With r2SCAN+rVV10, we obtain for InGaSe [R-3m] an energy of formation of -0.39 eV/atom.
With r2SCAN+rVV10, we obtain for ZrNi3P [I4/mmm] an energy of formation of -0.67 eV/atom.
Calculations on Ba2La2NiAs4 [Pmmn] with r²SCAN yield an energy of formation of -1.32 eV/atom.
Calculations on NiGeWO6 [P-42_1m] with r2SCAN+U yield an energy of formation of -1.88 eV/atom.
With r²SCAN, we obtain for Ga3ZrO6 [Pc] an energy of formation of -2.48 eV/atom.
With r2SCAN+rVV10, we obtain for Bi2CuAlS5 [Cmc21] an energy of formation of -0.65 eV/atom.
With r2SCAN+U, we obtain for SrNi4O8 [R-3m] an energy of formation of -1.26 eV/atom.
With r²SCAN, we obtain for Ga2B [P1] an energy of formation of 0.07 eV/atom.
With r²SCAN, we obtain for La2Pd3Cu2 [Cmcm] an energy of formation of -0.58 eV/atom.
Calculations on Mn2FeS3 [P6_3/mcm] with r²SCAN yield an energy of formation of -0.84 eV/atom.
Calculations on Mg3Mn2O5 [I4/mmm] with r2SCAN+U yield an energy of formation of -2.59 eV/atom.
Calculations on CaTi2VN4 [P2/c] with r²SCAN yield an energy of formation of -1.62 eV/atom.